According to transition-state theory on r2SCAN+rVV10, the reaction [C5H7O2]* + Mo(PhEt)2 → [C5H7O2]Mo(PhEt)* + PhEt (Mo(PhEt)2 = bis(ethylbenzene)molybdenum) at a full inhibitor layer of acetylacetone (enol) (bound by Hacac → C5H7O2* + ½ H2; 3.4 per nm²), less one molecule per cell, on clean (100) surface of TiN (1.78 nm² surface unit cell, gas-phase pressure of 10 Pa) (remark: not checked against measurements; from a constrained structure, not a true saddle; its electronic state is in doubt; with estimated vibrations) has a base-10 logarithm of the per-site net rate in s⁻¹ at 150 °C, assuming no competing reactions of -29.5, a base-10 logarithm of the per-site net rate in s⁻¹ at 250 °C, assuming no competing reactions of -24.2 and a base-10 logarithm of the per-site net rate in s⁻¹ at 350 °C, assuming no competing reactions of -20.6.
At the GGA-PBEsol level, perovskite (CaTiO₃)_8 containing 1 Ti-site Nb and 1 O-site N (lowest-energy config. found, stress = 0, SG P1, pseudocubic a ≤ b ≤ c) (remark: the same calculation in r2SCAN+rVV10 missed its lab check; functionals disagree on how polar it is; the cell is polar, so this may be a frozen ferroelectric's response) shows a wavenumber of the soft transverse optical phonon polarised along a of 73 cm^-1, a soft TO mode frequency for E ∥ b of 97 cm^-1, a c-axis soft-mode frequency of 121 cm^-1, a fraction of the a-axis ionic permittivity due to the soft mode of 0.52, a Δε_soft/ε_ion along b of 0.45 and a soft-mode fraction of the ionic dielectric constant along c of 0.22.
At the r2SCAN meta-GGA level, Ge (Fd-3m) doped with 0.781 at.% substitutional Bi (3.4×10²⁰ cm⁻³) (periodic charge-neutral doping, pristine r2SCAN lattice constants, SOC not included, using the L-valley conduction band edge) (remark: not checked against measurements) shows an E_F − E_C (rigid-band approximation, undoped host at the same electron concentration) of 0.291 eV and a rigid-band density of states at the Fermi level of the undoped host at the same electron concentration of 1.9e+21 per eV per cm³.
At the PBEsol on HSE06 geometries level, the Niᵢ defect in wurtzite GaN (charge +1, spin 1/2, about Cs symmetry, nucleus: Ga with 4 N at 1.89 to 2.05 Å and 1 Ni at 2.42 Å, 2.42 Å from the atom with the most spin) (remark: the isotropic part lacks core polarization) shows an isotropic hyperfine parameter a(⁶⁹Ga) of -17.8 MHz and a Ga-69 dipolar hyperfine constant A_dip (A∥ = A_iso + 2A_dip) of -0.67 MHz.
According to a collision-limit estimate on PBE0-D3(BJ), the gas-phase reaction Mo(OEt)6 → Mo(OEt)5 + OEt (remark: not checked against measurements) has a log10 k_∞ (s⁻¹), upper bound, 200 °C of -0.8, a log10 k_∞ (s⁻¹), upper bound, 300 °C of 3.0 and a log10 k_∞ (s⁻¹), upper bound, 400 °C of 5.7.
According to PBE0-D3(BJ), the gas-phase reaction Hf(iPr)(OMe)3 → Hf(OMe)3 + iPr (remark: not checked against measurements) has a DH_298 (bond dissociation enthalpy) of 265.3 kJ/mol and a reaction entropy at 298 K and 1 bar of 214 J/(mol K).
According to DD-r2SCAN, the Si_{Zr} defect in m-ZrO₂ (total magnetic moment 1 μB for q = -1 and 0 μB for q = -2) (remark: a lower electronic state was found; such values missed their lab check) has a vertical absorption energy for exciting an electron from the defect at charge -2 to the conduction band of 1.77 eV.
At the rev-vdW-DF2 level, MoP₂ (Cmc2₁) (remark: not checked against measurements) shows a harmonic formation enthalpy at 298 K relative to solid Mo and black P of -0.553 eV per atom.
At the harmonic transition-state theory on rev-vdW-DF2 level, the loss of one O atom from adsorbed CCHCO to the Ir(211) surface, leaving CCHC* and O* (remark: this method missed its lab check on barriers) shows a lg(k_fwd/s⁻¹) at 200 °C of -4.8, a lg(k_fwd/s⁻¹) at 300 °C of -1.8, a lg(k_fwd/s⁻¹) at 400 °C of 0.2 and a 300 °C reverse rate constant per site at unit coverages, log10(k/s⁻¹) of -2.3.
At the PBE0-D3(BJ)//ωB97X-D3(BJ) level, the reactant complex of the gas-phase ligand exchange Rh(acac)3 + AlH3 → RhH(acac)2 + AlH2(acac) (singlet; acac: acetylacetonate) (remark: not checked against measurements) shows an enthalpy relative to the separated reactants at 298 K of -92.2 kJ/mol.
At the HISS level, an O vacancy near the interface of SiO2 on Si0.5Ge0.5(001) strained to Si (4.5 Å into the amorphous SiO2 from interface 2, at a site bonded to 2 Si, Fermi level at the VBM of Si0.5Ge0.5, against O2 molecules) (remark: one site in one model; not checked against measurements) shows a ΔE_f, charge state +1 of 8.44 eV and a ΔE_f, charge state 0 of 6.25 eV.
According to ωB97X-D3(BJ), the reactant complex of the gas-phase oxidative addition RhCl(PF3)2 + HI → RhHClI(PF3)2 (singlet) has a scissile I–H bond distance of 1.62 Å, an I–H Mayer BO (bond cleaved in the reaction) of 0.94, a r(Rh–I) for the bond made in the reaction of 2.65 Å, a Mayer bond order (MBO) of the Rh–I bond created during the reaction of 0.53, a r(Rh–H) for the bond made in the reaction of 3.14 Å and a Mayer bond order (MBO) of the Rh–H bond created during the reaction of 0.00.
At the r2SCAN+rVV10//rev-vdW-DF2 level, the reaction Rh(C2H4)2Cp(g) + 25/2 N2O(g) → Rh(s) + 2 C2H4(g) + 5 CO2(g) + 25/2 N2(g) + 5/2 H2O(g) (remark: this method missed its lab check, putting depositions too far uphill) shows an electronic energy of reaction of -30.88 eV, a free energy change of the reaction at 200 °C, 1 bar of each gas of -37.60 eV, a free energy change of the reaction at 300 °C, 1 bar of each gas of -38.88 eV and a free energy change of the reaction at 400 °C, 1 bar of each gas of -40.17 eV.
At the ωB97M-V//ωB97X-D3(BJ) level, the F⁻ + C₂H⁺ ion-pair channel of gas-phase C₂HF under electron impact (parent molecule: fluoroacetylene) (remark: not checked against measurements) shows a thermochemical threshold E_th(0 K) of 13.84 eV.
At the DFT-LDA level, Sr-substituted polar orthorhombic Hf₀.₅Zr₀.₅O₂ with Sr on 3.12% of cation sites and 1.56% of the O sites vacant to compensate it (single-domain (001) epitaxial film at -3% in-plane biaxial strain, single Zr₁₆Hf₁₅SrO₆₃ SQS, 1 ∥ long axis, 3 ∥ polarization defined relative to the fluorite phase) (remark: not checked against measurements) shows an elastic constant C11 of 463 GPa, an elastic constant C22 of 372 GPa, an elastic constant C33 of 417 GPa, an elastic constant C23 of 153 GPa, an elastic constant C13 of 162 GPa and an elastic constant C12 of 222 GPa.
At the DFT-LDA level, a 5-layer stack of GaS in AbbA BccB AbbA BccB AbbA stacking (site letters run upward through the stack, cations lowercase and anions uppercase) (remark: not checked against measurements) shows an interlayer gap d between layers 1 and 2 from the bottom, measured between facing atomic planes of 3.024 Å, an interlayer gap d between layers 2 and 3 from the bottom, measured between facing atomic planes of 3.018 Å, an interlayer gap d between layers 3 and 4 from the bottom, measured between facing atomic planes of 3.018 Å and an interlayer gap d between layers 4 and 5 from the bottom, measured between facing atomic planes of 3.024 Å.